First-principles data

| Compound | Space group | System | Functional | Remark | Result |
|---|---|---|---|---|---|
| PdIr | R-3m | - | GGA-PBEsol | - | mean density of states in a window of roughly ±0.2 eV centred on EF 1.242 states/eV per atom; Fermi velocity averaged over the Fermi surface 4.055 10⁵ m/s |
| Hf2SrBaO6 | Pmm2 | under 3 GPa | GGA-PBEsol | - | lattice constant a 4.098 Å; cell length b 8.195 Å; c lattice constant 4.098 Å; crystallographic density Dx 8.178 g/cc; average distance from each atom to its closest neighbor 2.210 Å |
| AgCuSnBi | Pmm2 | - | PET-OMat-S (machine-learned potential) | - | minimum optical phonon frequency ω_min at the Γ point (imaginary modes negative) 22.87 cm⁻¹ |
| CoPd3GeSi3 | Pm | +1% biaxial strain in the (001) plane | LDA | - | mean density of states in a window of roughly ±0.2 eV centred on EF 0.279 states/eV per atom; strain-induced change in total energy 2.102 meV/atom; average in-plane stress (σxx + σyy)/2 (tensile > 0) 2.465 GPa |
| TiHfSr2O6 | P4/mmm | +2.4% strain along [001], no Poisson relaxation | GGA-PBEsol | - | average distance from each atom to its closest neighbor 2.151 Å; minimum distance from O to its nearest neighbors 1.940 Å; longest O bond length in the first coordination shell 2.058 Å |
| TiTe2 (titanium ditelluride) | - | sheet | SevenNet-0 (machine-learned potential) | without LO-TO splitting | top zone-centre optical mode 195 cm⁻¹ |
| Ga4Se3S | P-6m2 | - | PBEsol+D3 | doubtful: it includes the strain energy of another functional's geometry | energy relative to the P3m1 ordering with 17% unlike pairs -0.037 meV/atom |
| NbVC2 | P-6m2 | - | SevenNet-l3i5 (machine-learned potential) | without LO-TO splitting | top zone-centre optical mode 659 cm⁻¹ |
| MoTi3Si4 | Pmmm | - | GGA-PBEsol | - | formation energy -0.51 eV per atom |
| L10 FeNi | P4/mmm | Cmmm starting structure | GGA-PBE | doubtful: it includes the strain energy of another functional's geometry | energy difference ΔE with respect to the P-6m2 phase -75.34 meV/atom |
| LaCeMg2 | Fm-3m | +0.5% (001) biaxial strain | PET-OMat-S (machine-learned potential) | - | average volume per atom 29.9 Å^3/atom |
| LiPb | P-6m2 | - | revTPSS | doubtful | Fermi velocity averaged over the Fermi surface 11.24 10⁵ m/s |